Calculated properties

[PBEsol] Al9Y3N2 in P-3m1, trigonal: electronic DOS in a window of about ±0.4 eV centered on the Fermi energy = 0.459 states/eV per atom
[r2SCAN+D3(BJ)] Ti3VS3Se5 in P3m1, trigonal, +3% [1-100] uniaxial strain, lateral dimensions fixed: electronic DOS in a window of about ±0.4 eV centered on the Fermi energy = 0.378 states/eV per atom, spin polarization ratio near the Fermi energy = 13.08 %, maximum atom-resolved spin moment = 1.226 μ_B
[PBEsol] Fe3CoNi8 in Cmmm, orthorhombic: electronic DOS in a window of about ±0.4 eV centered on the Fermi energy = 0.834 states/eV per atom, spin polarization ratio near the Fermi energy = -57.62 %, maximum atom-resolved spin moment = 2.794 μ_B
[vdW-DF3-opt1] MgCu3S3Te in P3m1: electronic DOS in a window of about ±0.4 eV centered on the Fermi energy = 0.650 states/eV per atom
[rSCAN] Pt2S2SeTe in P21/m, at 0.5 GPa: electronic DOS in a window of about ±0.4 eV centered on the Fermi energy = 0.203 states/eV per atom
[r2SCAN] V3Pd7 in C2/m, spins ferromagnetic: electronic DOS in a window of about ±0.4 eV centered on the Fermi energy = 0.912 states/eV per atom, spin polarization ratio near the Fermi energy = 57.60 %, maximum atom-resolved spin moment = 1.910 μ_B
[BLYP] Ba4BiO6 in R-3c, rhombohedral, biaxially strained by -2.4% in the (10-10) plane: electronic DOS in a window of about ±0.4 eV centered on the Fermi energy = 0.235 states/eV per atom
[PBEsol] PdNi6Si4 in P3m1, trigonal, fixed PdNi6Ge4 cell: electronic DOS in a window of about ±0.4 eV centered on the Fermi energy = 0.556 states/eV per atom
[AM05] T′-type La3Ni2O6: electronic DOS in a window of about ±0.4 eV centered on the Fermi energy = 0.664 states/eV per atom
[r2SCAN] Hf3Ti5C4S2O2 in Pm: electronic DOS in a window of about ±0.4 eV centered on the Fermi energy = 0.361 states/eV per atom
[PBEsol] In2SbAs in P-6m2, hexagonal, pressurized to 1 GPa: electronic DOS in a window of about ±0.4 eV centered on the Fermi energy = 0.443 states/eV per atom
[AM05] Ag2FeCuBi2O8 in P-4: electronic DOS in a window of about ±0.4 eV centered on the Fermi energy = 0.393 states/eV per atom, spin polarization ratio near the Fermi energy = 18.97 %, maximum atom-resolved spin moment = 2.615 μ_B